## amorphous SiOₓ with x = 1.75 (modelled as Si40O70), reaction Si-O + HCl → Si-Cl + H-O of one molecule with one Si-O bond, at one 1.62 Å bond picked as typical, with the attacked Si bonded to 4 O, and the leaving O to 2 Si at an angle of 127° to the bond
rev-vdW-DF2 on r2SCAN+rVV10 geometries results
remark: the same calculation in r2SCAN+rVV10 missed its lab check on reaction energies; the glass is a bond-switching model
reaction energy relative to the gas-phase molecule and the pristine glass (negative = exothermic): 1.18 eV

## reaction Ni(dmap)2(g) + 3 SiH2I2(g) → NiSi(s) + 2 SiI3OCH(CH2N(CH3)2)(CH3)(g) + 3 H2(g), dmap: 1-dimethylamino-2-propoxide
r2SCAN+rVV10//rev-vdW-DF2 results
remark: this method missed its lab check, putting depositions too far uphill
electronic energy of reaction: -3.62 eV
Gibbs reaction energy at 200 °C, all gases at 1 bar each: -4.02 eV
Gibbs reaction energy at 300 °C, all gases at 1 bar each: -4.09 eV
Gibbs reaction energy at 400 °C, all gases at 1 bar each: -4.17 eV

## wurtzite gallium mononitride (P6$_3$mc, no. 186), Si$_{\mathrm{Ga}}$–Mn$_{\mathrm{Ga}}$, charge 0, Cs symmetry, local vibrational mode: the 3rd highest of 8, mainly a stretch of N-Si
r²SCAN results
remark: may lie within the host's longitudinal optical band
²⁸Si→³⁰Si isotope shift of the harmonic frequency for the defect's Si atom: -3.3 cm⁻¹
Δω$_{harm}$ (¹⁴N → ¹⁵N at an N site 1.78 Å from the defect Si): -14.2 cm⁻¹

## rutile TiO2 (P42/mnm), Mo on Ti's site, charge -1, spin 3/2, about D2h symmetry
HSE results
total net spin on molybdenum atoms: 2.18 electrons
total net spin on oxygen atoms: 0.38 electrons
total net spin on titanium atoms: 0.45 electrons

## 4H-carborundum, F$_{\mathrm{i}}$–V$_{\mathrm{Si}}$, quasi-cubic Si site, spin moment 2 μB in charge state -1 and 1 μB in charge state -2
HSE results
remark: the spin is unsure; such values missed their lab check
emission linewidth at 0 K for hole capture by the -2 charge state: 0.34 eV

## elemental ruthenium (Ru) (P6$_3$/mmc, no. 194), ordered alloy formed by replacing 1 out of every 16 Ru atoms with Zr, P-6m2 Ru$_{15}$Zr cell, zero net charge, [0001] tensile loading, transverse and shear stresses relaxed
r²SCAN results
remark: run without spin, though a magnetic state lies lower at the highest stress
dilatation at 11.2% applied strain in tension: 6.5 %
dilatation at 12.5% applied strain in tension: 7.2 %
dilatation at 15% applied strain in tension: 8.6 %

## hexagonal vanadium(III) nitride (VN) (P-6m2, no. 187), In diffusion by exchange with a vacancy, V-site substitutional–vacancy pair, vacancy also on the V site
PBEsol on r2SCAN geometries results
remark: the same calculation in r2SCAN missed its lab check; a structure wasn't relaxed in its final electronic state
extrinsic diffusion activation energy (fixed vacancy concentration): 2.05 eV

## alpha-Al2O3 (R-3c), Hf on Al's site next to interstitial H, charge +1, spin 1/2, about C1 symmetry, nucleus: O with 3 Al at 1.86 to 1.99 Å, 1 Hf at 2.00 Å and 1 H at 2.10 Å, 2.1 Å from the atom with the most spin, mean of 2 alike
PBEsol on HSE06 geometries results
remark: this charge is never the stable one; the sign means little, as η is near 1
eQV_zz/h at the ¹⁷O nucleus: 2.16 MHz

## isolated slab with 6 metal-atom layers built from bulk non-polar Pbcn ZrO$_2$ in the (001) orientation, H$_2$O adsorbed on both surfaces at 1 per 28 Å² each, indexed to lattice parameters 5.0, 5.6 and 5.2 Å
HSE06 on r2SCAN+rVV10 geometries results
remark: not checked against measurements; the Pbcn crystal isn't quite a minimum; it may have no barrier to the lower form; only metastable
energy measured from the monoclinic (P21/c) bulk and a reservoir of free H$_2$O at 0 K: 312.3 meV per cation

## reaction Co(acac)2(g) + 2 SiH4(g) → CoSi2(s) + 2 CH3CCH(g) + 2 HCHO(g) + 2 CO(g) + 5 H2(g), acac: acetylacetonate
optB88-vdW//rev-vdW-DF2 results
remark: this method missed its lab check, putting depositions too far uphill
electronic energy of reaction: 6.90 eV
Gibbs reaction energy at 200 °C, all gases at 1 bar each: 0.54 eV
Gibbs reaction energy at 300 °C, all gases at 1 bar each: -0.61 eV
Gibbs reaction energy at 400 °C, all gases at 1 bar each: -1.77 eV

## V_O near the orthorhombic Hf$_{0.5}$Zr$_{0.5}$O$_2$(100)/amorphous SiO$_2$ interface, 3.0 Å into the orthorhombic Hf0.5Zr0.5O2 from interface 1, total charge +2, reaction: H in the O vacancy + H on a nearby anion → the vacancy + H2
r2SCAN + harmonic transition-state theory results
remark: one path at one site in one model; the reactants have a lower arrangement; only H's modes are counted; no tunnelling; not checked against measurements
hydrogen/deuterium rate ratio of the forward reaction at 125 °C: 2.6
hydrogen/deuterium rate ratio of the forward reaction at 400 °C: 1.9

## reaction Ir(cod)(Cp)* → Ir(cyclo[CCHCHCHCH])(cod)* + H* on Ir(211) precovered with 7.7 CO per nm², 1.82 nm² cell, cod: 1,5-cyclooctadiene
harmonic transition-state theory on optB88-vdW//rev-vdW-DF2 results
remark: the same calculation in rev-vdW-DF2 missed its lab check on clean surfaces' barriers; the saddle has no imaginary mode on a rigid slab; the barrier may be too low, as DFT didn't follow the whole path; any barrier to entering the layer is left out; may be too fast, as any rise to the separated fragments isn't counted
common logarithm of the reaction probability per surface collision from the gas phase at 300 °C, layer blocking not included: 0.0

## Al migration along the N-terminated Ir(111)/TiN(111) coincidence interface, domain-matched at 16:13 surface unit cells, 13.9° twist, TiN carrying strains of 0.8% and 0.8%
RPBE results
remark: the same calculation in r2SCAN missed its lab check; an idealized interface
energy of substitutional Al relative to the lowest-energy Al configuration there: 0.00 eV
relative energy of the substitutional Al–vacancy pair on Ir sites, referenced to the most stable Al state there: 0.47 eV
energy of the Al interstitial/interstitialcy relative to the lowest-energy Al configuration there: 0.25 eV

## tetragonal Al$_3$Hf (I4/mmm, no. 139), free-standing (001) slab, 1.11 nm thick,, D0_22, 5-layer slab with Al termination on both sides
r²SCAN results
remark: not checked against measurements
energy per atom relative to the bulk crystal at 0 K (excess atoms referenced to Al metal): 0.264 eV per atom
E$_{excess}$/A$_{nominal}$ at 0 K (surplus atoms vs. metallic Al): 1.38 J/m2

## a-Ga-Zn-O (cation ratio Ga:Zn = 2:1), Zn atom (bonded to 4 O at 1.90 to 2.06 Å), defect-free, melt-quenched sample 8
r2SCAN with semicore states results
remark: such values missed their lab check; a learned potential made the glass; the sign means little, as η is near 1
nuclear quadrupole coupling constant C_Q of ⁶⁷Zn: -14.4 MHz

## InSb (F-43m) with Zn on 3.12% of the In sites (4.5×10²⁰ cm⁻³), periodic array of neutral dopants, at the undoped r2SCAN+rVV10 lattice, no spin-orbit coupling
LAK on r2SCAN geometries results
remark: the same calculation in HSE06 missed its lab check
upward shift of the absorption onset energy: 0.389 eV
hole optical effective mass: 0.383 m₀
unscreened free-carrier plasma energy: 1.27 eV

## the reaction Al(C2H5)(EtCp)* → Al(EtCp)* + C2H5* on Al-terminated NiAl(100)
optB88-vdW//rev-vdW-DF2 results
remark: the same calculation in rev-vdW-DF2 missed its lab check; an adsorbate's ring lies on the surface, and has nearly left its metal; the saddle is mainly another motion than the bond's breaking
E$_a$ from the adsorbed reactant: 0.67 eV

## gaseous S(OEt)2, name: diethoxosulfur
ωB97M-V without VV10//ωB97X-D3(BJ) results
remark: not checked against measurements
rotationally averaged electronic polarisability in the static limit: 12.5 Å3

## monoclinic HfO$_2$(-111) fluorinated to 18.3 F atoms/nm², surface F atom (bonded to Hf; 0.5 Å below the adsorbate-free surface's top heavy atom) beside intact adsorbed SiH2(NHtBu)2, surface coverage 0.76 nm⁻²
PBEsol ΔSCF on r2SCAN+rVV10 geometries results
remark: its lab check passed, but had no case like this; the surface is metastable, as it has a lower form; a bond of the surface opens
F 1s core ionization energy (relative to the vacuum level of the surface with no adsorbate, calibrated using one experimental peak): 691.06 eV

## cubic zirconium(IV) carbide (ZrC) (Fm-3m, no. 225), Fe interstitial migration
r²SCAN results
QTAIM charge of Fe in the ground-state configuration: 0.46 e
Fe magnetic moment in the lowest-energy configuration: 2.08 μB
defect relaxation volume in the ground state: 16.9 Å3
d$_{min}$(Fe-C) in the lowest-energy configuration: 1.97 Å
d$_{min}$(Fe-Zr) in the lowest-energy configuration: 2.36 Å

## beta-Ga2O3 (C2/m), C on O's site next to Si on Ga's site, charge -1, at a 4-fold site of O and a 4-fold site of Ga, Cs symmetry, local vibrational mode: the 2nd highest of 2
HSE06 at r2SCAN's lattice results
remark: its lab check passed, but had no case like this; may lie within the host's longitudinal optical band
harmonic vibrational frequency: 821 cm⁻¹

## fourth transition state in the aqueous cleavage of the Si-N bond of Si(OH)3-NHSiH3 (a cluster model of silicon nitride) by water, 4 further explicit waters, in pure water, associative path; at this point: Si-N breaks
B3LYP-D4/C-PCM results
Si–N(leaving group) distance: 2.372 Å
modulus of the imaginary frequency ω$_i$: 175 cm⁻¹

## a-In-Zn-O (cation ratio In:Zn = 1:1), Zn atom (bonded to 4 O; 3.39 Å from the defect) at an O vacancy (charge 0; the missing O was bonded to 1 In and 2 Zn; nearest metals Zn at 1.7 Å, In at 1.8 Å, Zn at 2.3 Å, Zn at 3.4 Å and Zn at 3.5 Å)
r²SCAN results
remark: not checked against measurements; a learned potential made the glass; the structure isn't a minimum in HSE06; with the core hole its sign may differ
Zn 1s XPS binding energy shift (initial-state approximation) referenced to the mean of all Zn sites in the defect-free film: 0.07 eV
initial-state Zn 1s core-level binding energy shift relative to the same atom in the defect-free structure: 0.04 eV

## oxygen-vacancy–sulfur complex near the interface of an amorphous Al$_2$O$_3$ film on amorphous InGa$_3$Zn$_2$O$_8$, depth in a-InGa$_3$Zn$_2$O$_8$ = 0.3 Å, relative to interface 1
HSE results
remark: one site in one model; includes a wider rearrangement of the stack; a lower structure may be missing; the passivant doesn't stay bonded at the defect; an unsure charge correction; its depth differs with its charge; not checked against measurements
passivation reaction energy with bulk orthorhombic S$_8$ as atom reservoir (exothermic if negative), Fermi level at midgap of amorphous InGa$_3$Zn$_2$O$_8$: -1.43 eV
passivation reaction energy ΔE (reactant H$_2$S, product H$_2$, negative if exothermic), E$_F$ at amorphous InGa$_3$Zn$_2$O$_8$ midgap: -1.00 eV